Computed values

monoclinic hafnium(IV) oxide, La_Hf–W_Hf center, charge 0, spin 1/2, about C1 symmetry, nucleus: Hf with 7 O at 2.04 to 2.39 Å, 3.47 Å from the atom with the most spin by PBEsol on HSE06 geometries (remark: hardly checked against measurements for such a metal; the isotropic part lacks core polarization) → Hf-177 isotropic HFCC 7.04 MHz, ¹⁷⁷Hf dipolar HFC A_dip (A∥ = A_iso + 2A_dip) 0.77 MHz